DFT results

Compound, Method, Remark, Gibbs free energy change on adsorption (harmonic) at 200 °C and 10 Pa [eV], Gibbs free energy change on adsorption (harmonic) at 300 °C and 10 Pa [eV], Gibbs free energy change on adsorption (harmonic) at 400 °C and 10 Pa [eV]
C6H6 on Mo(111), rev-vdW-DF2, this method missed its lab check on binding energies, -0.82, -0.56, -0.31
adsorbed CH3Cl on Sc–Si-terminated ScSi(010) (lattice constants ordered c < a < b), RPBE//rev-vdW-DF2, the same calculation in rev-vdW-DF2 missed its lab check on binding energies; the program warned about an electronic state, 0.92, 1.12, 1.33
"HCl/MoSi2(10-11) (hexagonal phase, Si termination)", optB88-vdW//rev-vdW-DF2, "the same calculation in rev-vdW-DF2 missed its lab check on binding energies; some starts fell apart, so it may be short-lived", 0.66, 0.85, 1.04
RuO2 on Ru(10-15), RPBE//rev-vdW-DF2, the same calculation in rev-vdW-DF2 missed its lab check on binding energies, -3.79, -3.51, -3.24